First-principles data

| formula | space group | system | theory | remark | result |
|---|---|---|---|---|---|
| Au adatom on Rh(111) | - | - | RPBE | the same calculation in r2SCAN+rVV10 missed its lab check on metal adatoms | adatom binding energy relative to the free atom (negative = bound) -2.445 eV |
| wurtzite GaN | P63mc | Be on Ga's site next to a vacancy of N, net spin 1 μB at charge +1 and 0 μB at charge 0 | DD-r2SCAN + one-dimensional multiphonon theory with HSE06 coupling | one charge is never the lowest (negative U); from an extrapolated curve; other routes probably dominate; such values missed their lab check badly, and real capture can be far faster | direct nonradiative multiphonon hole capture cross section at T = 300 K, initial charge state 0 4.5e-17 cm² |
| α-quartz SiO2 | - | Hg replacing Si, charge -1, spin 1/2, about C2 symmetry, nucleus: O with 1 Si at 1.58 Å and 1 Hg at 2.20 Å, 2.2 Å from the atom with the most spin, mean of 2 alike | PBEsol on HSE06 geometries | - | a_iso(¹⁷O) -18.9 MHz; ¹⁷O anisotropic hfi parameter (A∥ − a)/2 -33.4 MHz; net spin within the atom's Voronoi cell 0.216 electrons |
| rutile SnO2 | P4_2/mnm | In replacing Sn | DD-RSH-CAM | - | displacement of In from the lattice site in charge state +1 0.27 Å |
| Pd atom occupying an Ru site in amorphous Ru37Ta37N26 | - | averaged over sites | RPBE on r2SCAN geometries | not checked against measurements; a learned potential made the glass; some hops end in hardly any well; only 2 sites gave a value; sites were chosen for an easy hop of the host's atom | Em into a neighbouring V_Ru 0.71 eV; difference in vacancy-mediated diffusion activation energy from Ru self-diffusion, taken as barrier difference less vacancy binding energy -0.68 eV |
| bare Ge(100) in the p(2×2) buckled-dimer reconstruction | - | C atom (in C6H18N3Zr; bonded to 3 H and N; C-N 1.47 Å) of the adsorbed product of the step Zr(NMe2)4 → Zr(NMe2)3* + NMe2*, adsorbate coverage of 0.78 per nm² | HSE06 ΔSCF on r2SCAN+rVV10 geometries | not checked against measurements; the product may have lower forms | C 1s CLS relative to gas-phase Zr(NMe2)4 reference (C bonded to 3 H and N, mean over 8 atoms) 0.00 eV |
| [VO(C4H4O6)(OH)(H2O)2](aq) | - | distorted octahedral, singlet, ligand bound by 1 alcohol O and 1 carboxyl O, protonated at alcohol O and carboxyl O; ligand, in any protonation state: L-tartrate | ωB97M-V/SMD//B3LYP-D4 with no outer waters | - | orbital energy of the HOMO -10.287 eV; lowest virtual orbital energy εL (possibly a diffuse state) -1.022 eV; ΔE_solv (continuum model) -188.3 kJ mol⁻¹; total dipole μ_tot 16.91 D |
| rutile TiO2 with 4 Ti replaced by Al and 2 oxygen vacancies in a supercell of 12 formula units | - | one quasi-random cell, stress-free, space group Pm, the ideal rutile cell's axes a ≤ b | DFT-LDA | the same calculation in r2SCAN+rVV10 missed its lab check; undoped rutile TiO2 comes out much too soft | soft-mode dielectric strength normalised to the sum over all polar phonons (E ∥ c) 0.32 |
| bare Pt(111) | - | ordered monolayer of the sulfonic acid C18H38O3S (R-SO3H → RSO3* + ½ H2, R = octadecyl) | rev-vdW-DF2 | not checked against measurements; a small difference, which magnifies errors; at one density or more, includes a rearrangement of the surface | differential reaction energy per molecule from 3.75 to 4.28 molecules/nm² (negative = favorable) -2.3 eV; differential reaction energy per molecule from 4.28 to 5.00 molecules/nm² (negative = favorable) -0.7 eV |
| vacant In site close to the coherent, pseudomorphic In0.5Ga0.5As/InP(001) interface | - | d = 3.7 Å from interface 1 into InP, NN: 4 P | hybrid DFT (HSE06) | one site in one model; one charge is only metastable; the defect moves or rebonds away from this site; not converged with the cell's size; this method missed its lab check | energy of the 0/-1 transition level relative to the valence-band edge of In0.5Ga0.5As 0.72 eV; Ec − E(0/-1), In0.5Ga0.5As -0.20 eV; energy of the 0/-1 transition level relative to the valence-band edge of InP 1.18 eV; Ec − E(0/-1), InP 0.14 eV |
| near-interface Si dangling bond (three N neighbours) with an extra H, Si3N4 on polar-face Al0.25Ga0.75N | - | amorphous Si3N4 on Al0.25Ga0.75N(000-1) (N face), interface no. 2, 1.0 Å from the interface into the Si3N4 | hybrid DFT (HSE06) | one site in one model | total spin magnetic moment (q = 0) 0.00 μ_B |
| cadmium-doped wurtzite ZnO (8.33% of cation sites) | - | (0001) film, +3% biaxial strain, one Zn44Cd4O48 SQS | DFT (r2SCAN) | not checked against measurements | a-axis length 3.365 Å; c-axis length 5.067 Å |
| cubic diamond (C) | - | Be–N complex (Be_C–N_C), most stable geometry for each charge state | hybrid DFT (HSE06) | - | lowest eigenvalue of the elastic dipole tensor in charge state -1, with the Fermi level at the VBM (positive for lattice expansion) 7.9 eV; median eigenvalue of Pij for q = -1 and EF = Ev (positive = lattice expansion) 9.1 eV; largest principal value of the elastic dipole tensor in charge state -1 with the Fermi level at the VBM (positive for lattice expansion) 9.1 eV |
| Ca-Zr co-doped h-BN-like AlN (8.33% Ca, 8.33% Zr of cation sites), constrained to be planar | - | in-plane lattice fixed to that of wurtzite (0001) at +3% biaxial strain, one Al40Ca4Zr4N48 special quasirandom structure | DFT-LDA | not checked against measurements | a-axis length 3.284 Å; c-axis length 4.351 Å |
| HCO on the (0001) surface of ruthenium precovered with 9.8 oxygen atoms per nm² | - | periodic surface cell of 1.02 square nanometres | RPBE//rev-vdW-DF2 | the same calculation in rev-vdW-DF2 missed its lab check on clean surfaces | reaction energy to form it from the gases CH4, H2O and H2 2.56 eV |
| bare Al(111) | - | band of the antisymmetric deformation of CH3 bonded to N (mixed with the umbrella of CH3 bonded to N; 15 modes per cell) at the reacting site after the step Hf(NMe2)4 → Hf(NMe2)3* + NMe2*, 1.1 nm² cell | rev-vdW-DF2 | not checked against measurements; the product may have lower forms | absolute IR intensity A per cell (E-field perpendicular to the surface) 11 km/mol |
| monoclinic HfO2 | - | N–Li complex (N_O–Li_i), charge +1, spin 1/2, on the O site with 3 Hf at a mean 2.08 Å, about C1 symmetry, nucleus: Hf with 6 O at 2.03 to 2.25 Å and 1 N at 2.22 Å, 2.22 Å from the atom with the most spin | hybrid DFT (HSE06) | this charge is never the stable one; the isotropic part lacks core polarization | Hf-177 isotropic HFCC -11.0 MHz; dipolar ¹⁷⁷Hf hyperfine coupling constant T (A∥ = a_iso + 2T) 0.75 MHz |
| Mo3Si | Pm-3n | one He atom captured by the Si monovacancy, He coordination: 2 Mo + 4 Si, one Mo relocated (Mo site → Si site) | r2SCAN+rVV10 on rescaled r2SCAN geometries | not checked against measurements | ZPE-uncorrected E_bind(He_i–vacancy) with attraction taken as positive 3.26 eV; He–vacancy binding energy (relative to interstitial He, positive for attraction, with r2SCAN ZPE correction) 3.27 eV |
| Gd-doped m-Hf0.75Zr0.25O2 (P21/c), 12.5 cat% Gd, with 3.12% compensating O vacancies | - | unstressed, disorder represented by a single Hf21Zr7Gd4O62 quasirandom cell | DFT (r2SCAN) | not checked against measurements | minimum pseudocubic lattice parameter 5.177 Å; middle pseudocubic lattice parameter 5.224 Å; largest pseudocubic lattice parameter 5.337 Å |
| Be-doped BP (F-43m, 3.12% of B sites substituted, 1.3×10²¹ cm⁻³) | - | neutral dopants arranged periodically, fixed undoped r2SCAN cell, without spin-orbit interaction | TASK on r2SCAN geometries | not checked against measurements | doping-induced energy shift of the bottom level of the split CB edge manifold 0.085 eV; CB-edge spectral weight in the lowest split level 88 %; conduction band edge shift ΔEc on doping (second-lowest split level) 0.232 eV; spectral weight of the second-lowest level of the split conduction band edge 10 % |
| diamond cubic Si | Fd-3m | N on Si's site next to S on Si's site, charge 0, spin 1/2, about C3v symmetry, nucleus: Si with 4 Si at 2.35 to 2.38 Å, 3.8 Å from the atom with the most spin, mean of 6 alike | hybrid DFT (HSE06) | the cell is far too small for this state; sensitive to the k-mesh; the isotropic part lacks core polarization | ²⁹Si isotropic hf coupling (Axx + Ayy + Azz)/3 -14.8 MHz; axial spin-dipolar term b of the ²⁹Si A-tensor (A∥ = a_iso + 2b) -0.65 MHz |
| ordered Hf0.5Zr0.5O2 | Pc | F–H complex (F_O–H_i), O site, CN = 1 Hf + 2 Zr, ⟨d⟩ = 2.11 Å, M = 0 μB (q = 0) and 1 μB (q = -1) | HISS | one charge is never the lowest (negative U); such values missed their lab check | E(q = 0, Req of q = -1) − E(q = 0, Req of q = 0) 0.98 eV; Huang–Rhys factor on the q = 0 potential energy surface, starting from the q = -1 structure 28; ħΩ (charge 0, 0/-1 configuration coordinate) 29 meV; ħΩ (charge -1, 0/-1 configuration coordinate) 28 meV |
| InGaZnO4 (amorphous, surface OH: 6.9 nm⁻²) | - | band of the O-H stretch of weakly hydrogen-bonded OH bonded to two Zn (one mode per cell) at the reacting site before the step O-SiH3* + H2O → O-SiH2(OH)* + H2 (earlier: SiH3(NiPr2) binds at O-H and loses NiPr2 as HNiPr2), slab model with a cell area of 1.2 nm² | r2SCAN+rVV10 | such values missed their lab check in r2SCAN+rVV10; one small patch, and a learned potential made the glass; rough for a hydrogen-bonded group | anharmonic wavenumber estimated from a Morse potential 3499 cm^-1 |
| indium gallium oxide (amorphous, 1 In per 5 Ga) | - | Ga atom (bonded to 4 O at 1.77 to 1.87 Å), pristine, quenched model 6 | DFT (r2SCAN) | such values missed their lab check; a learned potential made the glass | ⁷¹Ga C_Q -15.0 MHz; quadrupolar asymmetry 0.57 |
| an extra C atom in amorphous Ti42C17N41 | - | mean over cells, without zero-point energy | DFT (r2SCAN) | not checked against measurements; the glass itself settled at a site, which makes this unsure; a most stable site has a host atom moved to another place, and a lower one may have been missed; an unconverged hop may be higher; the glass itself settled at a saddle, which makes this unsure; one hop may have a higher saddle; exchange with the host's own atoms wasn't searched, and may be easier; for H in metallic glasses such barriers are mostly above the measured ones; a learned potential made the glass | energy barrier to diffusion E_diff 3.16 eV |
| argon at the Σ17 (410)[001] symmetric tilt boundary in face-centered cubic copper | - | solute concentration at the boundary of 1 atom/0.79 nm² | DFT (PBEsol) | the same calculation in r2SCAN missed its lab check | solute segregation energy to the lowest-energy site from a substitutional site in bulk Cu (negative if bound) -1.90 eV |
| Si_3≡C• defect near the interface of SiO2 on the polar faces of 4H-SiC | - | 0.8 Å into the 4H-SiC from interface 2, the C face, (000-1), of 4H-SiC against SiO2, total charge 0, reaction: C-F → bare C + F in a nearby bond | HISS | one path at one site in one model; the products have a lower arrangement; not checked against measurements | reaction energy 4.59 eV |
| Nb2N | P-31m | vacancy-mediated migration of Be, Nb sublattice, paired with V_Nb, rich limits at the elemental references or the onset of spontaneous vacancy formation, other compounds not considered | DFT (r2SCAN) | this method missed its lab check; diffusion in real samples may be far faster | diffusion activation energy at the equilibrium vacancy concentration under Nb-rich conditions 5.26 eV; diffusion activation energy at the equilibrium vacancy concentration under N-rich conditions 3.68 eV |
| Ga on Hf's site near the interface of amorphous HfO2 on amorphous InGaZn4O7 | - | 2.1 Å into the amorphous HfO2 from interface 2, at a site bonded to 8 O | hybrid DFT (HSE06) | one site in one model; this method missed its lab check | Fermi contact coupling of 17O at the atom carrying the most spin, charge state 0 -77.6 MHz |
| cleavage of the Ga–O bond by HF in water for the GaCl2(H2O)-OGa(OH)2(H2O) cluster model of Ga2O3 | - | pathway with the entering group first bound to the metal, at 1 M etchant with 3 more explicit waters | ωB97M-V/C-PCM//B3LYP-D4 | this method missed its lab check; includes the metal's uptake of water; the metal may hold too few waters; forms with a further bridge, which can be much lower, were left out | Gibbs free energy of association of the separated reactants into the reactant complex at 25 °C -14.8 kJ mol⁻¹; Gibbs energy of activation Δ‡G for TS1 measured from the isolated reactants (formation of the Ga-F bond, 25 °C) 1.9 kJ mol⁻¹; ΔG(INT) relative to isolated reactants (bond unbroken, new metal-bound group other than H₂O, T = 25 °C) -22.0 kJ mol⁻¹; G_rel(TS2) at 25 °C (Ga–O bond rupture, isolated reactants = 0) -5.9 kJ mol⁻¹; ΔG of the product complex vs. separated reactants (25 °C) -6.2 kJ mol⁻¹ |
| gaseous MnCp(CO)2(NH3)⁻ | - | doublet, in loosely held pieces, anion of: amminedicarbonyl(cyclopentadienyl)manganese | B2GP-PLYP-D3(BJ)//ωB97X-D3(BJ) | the quartet is spin-contaminated, so the true gap may differ much; spin-contaminated | electronic spin-state splitting E_quartet − E_doublet 1.04 eV |
| atomic F on the Al-terminated θ-CuAl2(001) surface | - | 1.4 F atoms per nm², energetically preferred site | rev-vdW-DF2 | this method missed its lab check on pure metals; not fully relaxed | adsorption energy of F from gaseous HF with release of ½ H2(g), negative for exothermic adsorption -1.77 eV |